| formula | system | method | remark | Co 2p3/2 BE shift from the substrate signal [eV] |
|---|---|---|---|---|
| adsorbate-free Co(0001) | surface Co atom (bonded to 9 Co, and to Si and Br of the adsorbate; 0.2 Å above the adsorbate-free surface's top heavy atom) beside reacted SiBr4 (split into BrSi (on Co) and 3 × Br (on Co)), θ = 1.19 nm⁻² | RPBE ΔSCF on r2SCAN+rVV10 geometries | its lab check passed, but had no case like this; other products may be lower; about the mean of a spin-split line | -0.23 |